Simulation summary

LAK on r2SCAN geometries predicts that an In atom (bonded to 5 O at 2.06 to 2.21 Å) in non-crystalline InGaZnO4 (defect-free, melt-quenched sample 4) (remark: such values missed their lab check, which had only other elements; a learned potential made the glass) has an indium-115 quadrupolar coupling C_Q of -124 MHz.
r2SCAN+rVV10 predicts that La-doped monoclinic Hf0.5Zr0.5O2 (P21/c) with La on 12.5% of cation sites and charge-compensating vacancies on 3.12% of O sites (epitaxially strained to the (001) plane of the polar phase at -2% biaxial strain, in its own lowest-energy orientation, single Hf14Zr14La4O62 SQS) has a cell volume per cation of 35.01 Å3 and an average in-plane normal stress, (σ1 + σ2)/2, tension positive of -8.6 GPa.
DFT-LDA gives zb-GaN:Gd with Gd on 16.7% of cation sites (unstressed, disorder represented by a single Ga40Gd8N48 quasirandom cell) (remark: not checked against measurements) an energy above the wurtzite phase of 40.6 meV per formula unit.
DD-PBE0 on HSE06 geometries gives the point defect Vac_Ge in zinc-blende Si0.5Ge0.5 in F-43m (an ordered alloy, charge -1, spin 1/2, about Cs symmetry, nucleus: Ge with 4 Si at 2.40 to 2.42 Å, 6.26 Å from the atom with the most spin) (remark: a lower, rearranged state exists; the state is in doubt; the ground state is unsure) a Voronoi spin population of the atom of 0.014 electrons.